* Nb4N5(001) surface (space group I4/m, #87): r²SCAN E_vac − E_F 3.18 eV
* Rh2YB2(011) surface (space group Fddd, #70): r²SCAN E_vac − E_F 3.12 eV